Calculated properties

Q: What does DFT-r2SCAN give for tetragonal Cu<sub>5</sub>In<sub>2</sub>Ni [P4/mmm]?
A: The average net Bader charge per Ni atom is -0.22 e, the average net Bader charge per Cu atom is -0.11 e and the average net Bader charge per In atom is 0.39 e.

Task: estimate the r2SCAN+U result for trigonal BaCaFe<sub>4</sub>O<sub>8</sub> [P-31m].
Answer: average net Bader charge per Ba atom 1.62 e, average net Bader charge per Ca atom 1.63 e, average net Bader charge per Fe atom 1.77 e and average net Bader charge per O atom -1.29 e